clean (100)-oriented TiN surface, WF6 adsorbed on a full inhibitor layer of bis(dimethylamino)dimethylsilane (bound by SiMe2(NMe2)2 → SiC4H12N* + C2H6N*; 1.1 per nm²), 1.78 nm² cell | r2SCAN+rVV10 | shortest distance from the molecule's F to the surface's Ti: 2.03 Å | shortest distance from the molecule's W to the surface's N: 2.10 Å | height of the precursor's W above the undisturbed layer's top heavy atom: -0.9 Å | net Bader charge of the adsorbed molecule: -1.70 e